NiAl (nickel monoaluminide) (Pm-3m), Fe_Ni by r²SCAN (remark: not checked against measurements; it's magnetic in only some functionals) => ΔEf relative to the most stable Fe site (Ni-rich limit set by E_f = 0 for a native defect) 0.76 eV, ΔEf relative to the most stable Fe site (Al-rich limit set by E_f = 0 for a native defect) 0.00 eV, defect formation energy relative to the lowest-energy Fe site, with chemical potentials halfway between their extremes 0.00 eV
CoSi2 (cobalt disilicide) (Fm-3m), Fe_Si by RPBE (remark: not checked against measurements) => ΔEf relative to the most stable Fe site (Co-rich limit set by E_f = 0 for a native defect) 1.13 eV, ΔEf relative to the most stable Fe site (Si-rich limit set by E_f = 0 for a native defect) 1.90 eV, defect formation energy relative to the lowest-energy Fe site, with chemical potentials halfway between their extremes 1.35 eV
Al3Sc (scandium trialuminide) (Pm-3m), Fe_Al by PBEsol (remark: not checked against measurements) => ΔEf relative to the most stable Fe site (Al-rich limit set by E_f = 0 for a native defect) 0.68 eV, ΔEf relative to the most stable Fe site (Sc-rich limit set by E_f = 0 for a native defect) 0.00 eV, defect formation energy relative to the lowest-energy Fe site, with chemical potentials halfway between their extremes 0.00 eV